Simulation summary

| crystal | case | method | remark | bond dissociation energy (BDE) at 0 K [eV] |
|---|---|---|---|---|
| the gas-phase dissociation InCl2(OCH2CF3) → InCl2 + OCH2CF3 | - | ωB97M-V//ωB97X-D3(BJ) | not checked against measurements | 3.14 |
| gas-phase dissociation SnH2(NCMe) → SnH(NCMe) + H | NCMe: acetonitrile | r2SCAN-D4//ωB97X-D3(BJ) | not checked against measurements | 2.60 |
| gas-phase dissociation Cr(acac)3 → Cr(acac)2 + acac | acac: acetylacetonato | B2GP-PLYP-D3(BJ)//ωB97X-D3(BJ) | not checked against measurements | 3.38 |
| reaction SiBr3I(g) → SiBr2I(g) + Br(g) | - | B2GP-PLYP-D3(BJ)//ωB97X-D3(BJ) | not checked against measurements | 3.65 |